Computed values

Task: estimate the PBEsol on HSE06 geometries result for a N_O center in rutile SnO2 (P4_2/mnm, tetragonal) (charge +1, spin 1, about Cs symmetry, nucleus: Sn with 5 O at 2.00 to 2.07 Å and 1 N at 2.16 Å, 2.16 Å from the atom with the most spin) (remark: this charge is never the stable one; the isotropic part lacks core polarization).
Answer: isotropic ¹¹⁹Sn hyperfine coupling constant A_iso 206 MHz and anisotropic part (A∥ − a)/2 of the ¹¹⁹Sn hyperfine interaction 2.00 MHz